DFT results

Q: What does r²SCAN give for BaIn2Ir2 (space group #139)?
A: The single-crystal elastic constant C11 is 143 GPa, the single-crystal elastic constant C12 is 56.1 GPa, the single-crystal elastic constant C13 is 87.1 GPa, the single-crystal elastic constant C33 is 164 GPa, the single-crystal elastic constant C44 is 38.7 GPa and the single-crystal elastic constant C66 is 16.6 GPa.

Task: estimate the r²SCAN+U result for NiCoGaO4 (space group P4122).
Answer: single-crystal elastic constant C11 351 GPa, single-crystal elastic constant C12 124 GPa, single-crystal elastic constant C13 161 GPa, single-crystal elastic constant C33 293 GPa, single-crystal elastic constant C44 111 GPa and single-crystal elastic constant C66 75.5 GPa